formula & case & theory & remark & result \\
\hline
surface reaction SiBr$_{2}$_ads → SiBr_ads + Br_ads on single-crystal Mo(111) & - & r²SCAN+rVV10//rev-vdW-DF2 & the same calculation in rev-vdW-DF2 missed its lab check; a reactant or product has no intact minimum; further bonds break past the saddle & activation barrier from the adsorbed reactant 0.05 eV; energy of the transition state relative to the gas-phase reactant -4.11 eV \\
CHCCHCHC(ads) → CCHCHC(ads) + CH(ads) on Ru(10$\bar{1}$1) & - & optB88-vdW//rev-vdW-DF2 & the same calculation in rev-vdW-DF2 missed its lab check & activation barrier from the adsorbed reactant 0.65 eV \\
the reaction I2* → 2 I* on Si-terminated tetragonal MoSi2(112) & - & optB88-vdW//rev-vdW-DF2 & the same calculation in rev-vdW-DF2 missed its lab check; the saddle is mainly another motion than the bond's breaking & activation barrier from the adsorbed reactant 0.04 eV; energy of the transition state relative to the gas-phase reactant -1.26 eV \\
*CH$_{3}$CH(CH$_{3}$)OH → *CH$_{3}$C(CH$_{3}$)OH + *H on Ir(111) predosed with fluorine to 11.6 atoms nm⁻² & slab area 1.03 × 10⁻¹⁴ cm² per cell & r²SCAN+rVV10//rev-vdW-DF2 & the same calculation in rev-vdW-DF2 missed its lab check on clean surfaces' barriers; the barrier may be too low, as DFT didn't follow the whole path & activation barrier from the adsorbed reactant 0.61 eV \\